## free-standing SLG, one impact of a neutral 25 eV Cl atom, incidence along the surface normal, lateral distance 1.10 Å to one C at the top and 1.11 Å to another C at the top, slab temperature 0 K
r²SCAN molecular dynamics results
remark: one trajectory, not a mean
Cl projectile depth at deepest penetration (from the topmost host atom, positive downward): -0.49 Å
projectile–C d_min over the whole run: 1.51 Å
highest single-atom carbon recoil energy in the target: 2.42 eV